Calculated properties

## WO3 (space group P2_1/c, #14), point defect Sc_{W}
HSE06 results
remark: this charge state isn't settled
nearest-neighbor Sc-O distance (charge state +3): 1.87 Å
off-center distance of the Sc dopant, charge state +3: 0.79 Å
nearest-neighbor Sc-O distance (charge state +2): 1.90 Å
off-center distance of the Sc dopant, charge state +2: 0.80 Å
nearest-neighbor Sc-O distance (charge state +1): 1.95 Å
off-center distance of the Sc dopant, charge state +1: 0.57 Å